First-principles data

r²SCAN gives orthorhombic GaCu₂Pt₃ (Cmmm) an absorptive part of the interband relative permittivity at 3 eV of 13 and an absorptive part of the interband relative permittivity at 5 eV of 6.1.

r²SCAN predicts that tetragonal Sn₂GaAg (P4/mmm) has an absorptive part of the interband relative permittivity at 0.5 eV of 101, an absorptive part of the interband relative permittivity at 0.75 eV of 87, an absorptive part of the interband relative permittivity at 1 eV of 55, an absorptive part of the interband relative permittivity at 1.25 eV of 50, an absorptive part of the interband relative permittivity at 1.5 eV of 42 and an absorptive part of the interband relative permittivity at 2 eV of 31.

r²SCAN predicts that monoclinic Pt₃RhTi (C2/m) has an absorptive part of the interband relative permittivity at 0.5 eV of 116, an absorptive part of the interband relative permittivity at 0.75 eV of 78, an absorptive part of the interband relative permittivity at 1 eV of 53, an absorptive part of the interband relative permittivity at 1.25 eV of 40, an absorptive part of the interband relative permittivity at 1.5 eV of 42 and an absorptive part of the interband relative permittivity at 2 eV of 37.

r²SCAN gives tetragonal Ag₂MgSr₂ (P4/mbm) an absorptive part of the interband relative permittivity at 0.5 eV of 58, an absorptive part of the interband relative permittivity at 0.75 eV of 38, an absorptive part of the interband relative permittivity at 1 eV of 36, an absorptive part of the interband relative permittivity at 1.25 eV of 23, an absorptive part of the interband relative permittivity at 1.5 eV of 16 and an absorptive part of the interband relative permittivity at 2 eV of 6.4.

r2SCAN+rVV10 predicts that La8Te4SeS3 (R-3m) has an absorptive part of the interband relative permittivity at 3 eV of 4.1 and an absorptive part of the interband relative permittivity at 5 eV of 7.5.

r²SCAN gives tetragonal Pt₆VNb (P4/mmm) an absorptive part of the interband relative permittivity at 3 eV of 30 and an absorptive part of the interband relative permittivity at 5 eV of 7.7.

r²SCAN gives cubic Pt₄MgSr (F-43m) an absorptive part of the interband relative permittivity at 0.5 eV of 66, an absorptive part of the interband relative permittivity at 0.75 eV of 43, an absorptive part of the interband relative permittivity at 1 eV of 31, an absorptive part of the interband relative permittivity at 1.25 eV of 32, an absorptive part of the interband relative permittivity at 1.5 eV of 24 and an absorptive part of the interband relative permittivity at 2 eV of 16.

r²SCAN predicts that monoclinic GaZn₃Mg (P2₁/m) has an absorptive part of the interband relative permittivity at 0.5 eV of 91, an absorptive part of the interband relative permittivity at 0.75 eV of 84, an absorptive part of the interband relative permittivity at 1 eV of 73, an absorptive part of the interband relative permittivity at 1.25 eV of 56, an absorptive part of the interband relative permittivity at 1.5 eV of 46 and an absorptive part of the interband relative permittivity at 2 eV of 36.

r²SCAN predicts that tetragonal ordered Hf₀.₅Zr₀.₅Co (P4/mmm) has an absorptive part of the interband relative permittivity at 0.5 eV of 19, an absorptive part of the interband relative permittivity at 0.75 eV of 21, an absorptive part of the interband relative permittivity at 1 eV of 18, an absorptive part of the interband relative permittivity at 1.25 eV of 14, an absorptive part of the interband relative permittivity at 1.5 eV of 12 and an absorptive part of the interband relative permittivity at 2 eV of 15.

r²SCAN predicts that orthorhombic ZnAu₂La (Cmcm) has an absorptive part of the interband relative permittivity at 0.5 eV of 93, an absorptive part of the interband relative permittivity at 0.75 eV of 61, an absorptive part of the interband relative permittivity at 1 eV of 45, an absorptive part of the interband relative permittivity at 1.25 eV of 27, an absorptive part of the interband relative permittivity at 1.5 eV of 17 and an absorptive part of the interband relative permittivity at 2 eV of 12.

r²SCAN gives Ca2ScRh5Ge2 (P4/mbm) an absorptive part of the interband relative permittivity at 3 eV of 8.5 and an absorptive part of the interband relative permittivity at 5 eV of 8.5.

r²SCAN gives KLi2Cu2As2 (R-3m) an absorptive part of the interband relative permittivity at 0.5 eV of 3.3, an absorptive part of the interband relative permittivity at 0.75 eV of 15, an absorptive part of the interband relative permittivity at 1 eV of 8.5, an absorptive part of the interband relative permittivity at 1.25 eV of 1.7, an absorptive part of the interband relative permittivity at 1.5 eV of 0.71 and an absorptive part of the interband relative permittivity at 2 eV of 3.9.

r²SCAN predicts that monoclinic NbHf₂ScN₄ (P2/m) has an absorptive part of the interband relative permittivity at 0.5 eV of 8.4, an absorptive part of the interband relative permittivity at 0.75 eV of 40, an absorptive part of the interband relative permittivity at 1 eV of 21, an absorptive part of the interband relative permittivity at 1.25 eV of 47, an absorptive part of the interband relative permittivity at 1.5 eV of 19 and an absorptive part of the interband relative permittivity at 2 eV of 6.5.

r²SCAN gives tetragonal Cu₂CaP₂ (I4/mmm) an absorptive part of the interband relative permittivity at 3 eV of 15 and an absorptive part of the interband relative permittivity at 5 eV of 8.0.

r²SCAN gives orthorhombic BiAu₂Pd₃ (Cmmm) an absorptive part of the interband relative permittivity at 3 eV of 12 and an absorptive part of the interband relative permittivity at 5 eV of 6.5.

r²SCAN gives monoclinic La₃B₂N₃ (P2/m) an absorptive part of the interband relative permittivity at 3 eV of 5.7 and an absorptive part of the interband relative permittivity at 5 eV of 5.1.